Simulation summary

| Formula | System | Functional | Q_Bader(Pb), q = +1 [e] | Q_Bader(Pb), q = 0 [e] | Q_Bader(Pb), q = -1 [e] | Q_Bader(Pb), q = -2 [e] |
|---|---|---|---|---|---|---|
| 2H-MoSe2 | substitutional Pb impurity at the Mo site (Pb_Mo) | r2SCAN+rVV10 | 0.96 | 0.96 | 0.96 | 0.94 |